Calculations on a neutral vacancy on the La sublattice (V_La) in La2MnZnN (space group P4/mmm) (30-atom cell, chemical potentials of the pure elements) with OFR2 (remark: doubtful: it includes the strain energy of another functional's geometry) yield an E_form of 3.5 eV.

With SevenNet-0 (machine-learned potential), we obtain for a neutral Nb interstitial in Ca6NbO8 (space group I4/mmm) (30-atom cell, from the pure elements) an E_form of 4.2 eV.